beta-carborundum, Te substituting for C (Te_C), defects of charge +2 at 1 × 10²⁰ cm⁻³, no scattering by free electrons or holes by PBEsol (partly with r²SCAN force constants) + T-matrix and Boltzmann transport (remark: the same calculation in r2SCAN missed its lab check on dopants that give free carriers; the defect's scattering is probably a little low; may not be converged in the phonon mesh) => κ_ph at room temperature for a 20 nm phonon-boundary scattering length 27.9 W m-1 K-1, κ_ph at room temperature for a 100 nm phonon-boundary scattering length 57.9 W m-1 K-1, κ_ph at room temperature for a 1000 nm phonon-boundary scattering length 88.6 W m-1 K-1